Computed values

vdW-DF-C09 run on orthorhombic O4 Ta1 Ti1 (space group Cmmm), (010) face, 10.2-Å-thick slab finished: theoretical band gap = 0.00 eV
DFT (PBEsol) run on orthorhombic ordered Sn0.0625Ge0.0625Si0.875 (space group Amm2) finished: theoretical band gap = 0.29 eV
DFT-LDA run on trigonal Al1 O3 Y1 (space group P3m1), (11-20) face, 8.3-Å-thick slab finished: theoretical band gap = 2.34 eV
DFT-LDA run on Co3Al4 (space group Cm), (010) surface, 6.8 Å film finished: theoretical band gap = 0.00 eV